CsC8 (P6/mmm) / optB86b-vdW / density of states within about 0.2 eV of the Fermi level 0.216 states/eV per atom
CaLaCu (#63), on the lattice of CaLaNi / optB86b-vdW / density of states within about 0.2 eV of the Fermi level 1.197 states/eV per atom